Al2AuTi3 (Cmmm, #65), (010) surface plane, film thickness 11.7 Å by BLYP => work function Φ 3.72 eV